Simulation summary

Q: What does PBEsol give for the band of the bend of OH bonded to Ge (the higher in wavenumber of 2 such; one mode per cell) at the reacting site after the step Ge-O-H* + HfCl4 → Ge-O-HfCl3* + HCl (earlier: GeCl4 binds at O-H and loses Cl as HCl, then H2O replaces the grafted group's Cl with OH, releasing HCl (three times)) on hydroxylated α-cristobalite SiO₂(101) (single silanols, 4.9 OH/nm²) (1.6 nm² cell) (remark: not checked against measurements; the product may have lower forms)?
A: The IR intensity per cell with the field normal to the surface is 6.6 km/mol.